When SrPdGa (P-6m2) is calculated with r2SCAN meta-GGA, the absorptive part of the interband relative permittivity at 3 eV is 5.9 and the absorptive part of the interband relative permittivity at 5 eV is 2.2.
We ran r2SCAN meta-GGA on VMoNi (P4/nmm) and found that its absorptive part of the interband relative permittivity at 0.5 eV is 48, its absorptive part of the interband relative permittivity at 0.75 eV is 39, its absorptive part of the interband relative permittivity at 1 eV is 49, its absorptive part of the interband relative permittivity at 1.25 eV is 50, its absorptive part of the interband relative permittivity at 1.5 eV is 54 and its absorptive part of the interband relative permittivity at 2 eV is 41.